Calculated properties

According to DFT (PBEsol), AuPd4La (#65) has a near-Fermi-level density of states (DOS, window half-width ≈ 0.2 eV) of 0.554 states/eV per atom, a GH of 54.25 GPa, a Hill-averaged Young's modulus of 144.9 GPa, a directionally averaged bare plasma frequency of 4.284 eV, a ⟨ρλ⟩ (orientational average) of 13.87 10⁻¹⁶ Ω m² and a ν_VRH of 0.336.
According to HSE06 hybrid DFT, La2Ru2GeSi (P4mm) has a near-Fermi-level density of states (DOS, window half-width ≈ 0.2 eV) of 0.648 states/eV per atom, a GH of 44.14 GPa, a Hill-averaged Young's modulus of 109.5 GPa, an elastic stiffness coefficient c11 of 191.6 GPa, an elastic stiffness coefficient c12 of 71.08 GPa and an elastic stiffness coefficient c13 of 34.72 GPa.
At the PBEsol+SOC level, Ni2Mo3 (#12) (constrained to the Fe3Ni2 lattice) shows a near-Fermi-level density of states (DOS, window half-width ≈ 0.2 eV) of 0.400 states/eV per atom.
According to DFT (PBEsol), Sn2Si3C3 (#6) ((100) in-plane biaxial strain of +1%, no out-of-plane cell relaxation) has a near-Fermi-level density of states (DOS, window half-width ≈ 0.2 eV) of 0.194 states/eV per atom, an E_strained − E_unstrained of 2.268 meV atom⁻¹ and an average of the two in-plane principal stresses (tension taken as positive) of 2.335 GPa.